Formula  Symmetry  measured  Functional  Result
barium nickel phosphide (BaNi10P6)  Cmce, No. 64  -  r2SCAN  Bader partial charge averaged over Ba sites 1.35 e; Bader partial charge averaged over Ni sites 0.14 e; Bader partial charge averaged over P sites -0.46 e
intermetallic CoPd2Pt  P4/mmm, No. 123  -  r2SCAN  Bader partial charge averaged over Co sites 0.47 e; Bader partial charge averaged over Pd sites -0.14 e; Bader partial charge averaged over Pt sites -0.19 e
intermetallic Ca2RhCu  Amm2, No. 38  -  r2SCAN  hyperbolic bandwidth 0.00 eV; mean ε2 over 800–2500 nm (interband only, no Drude term) 31
Zr2InSb3  P-4m2  -  r2SCAN  elastic shear modulus 52.8 GPa; Young modulus 133 GPa; Poisson's ratio 0.26; calculated density 7.64 g/cm³; hydrostatic bulk modulus 91.7 GPa; elastic anisotropy index Aᵁ 0.58
CdAs2O6 (cadmium metaarsenate)  P-31m, No. 162  -  r2SCAN  basal-plane hole effective mass 2.1 mₑ; hole mass parallel to the c-axis 2.0 mₑ
vanadium selenide (VSe4)  C2/c, No. 15  -  HSE06  computed minimum direct band gap 1.49 eV
RbCo2PdBr8  P-1  -  r2SCAN+U+rVV10  VB effective density of states at room temperature 4.1e+19 per cm³; splitting between the top valence band and the next same-spin band 0.41 eV; energy distance to the opposite-spin VBM 0.37 eV
potassium lithium calcium chloride (KLi3Ca4Cl12)  Im-3, No. 204  -  r2SCAN+rVV10  maximum chlorine nuclear quadrupole resonance (NQR) frequency 3.46 MHz
FeSb2O4  P42/m  -  r2SCAN+U  basal-plane hole effective mass 44 mₑ
vanadium molybdenum selenide (V2MoSe6)  C2/m, No. 12  -  HSE06  largest magnitude of the magnetisation integrated over one V-centred atomic sphere 1.19 μ_B
intermetallic FePt4  R-3m, No. 166  -  r2SCAN  mean ε2 over 800–2500 nm (interband only, no Drude term) 52
Ni(NO3)2 (nickel nitrate)  Pa-3, No. 205  Ni(NO3)2 (phase not stated): formation enthalpy -101.5 kcal/mol, or -0.4891 eV/atom (298 K)  r2SCAN+U  ΔEf -0.60 eV atom⁻¹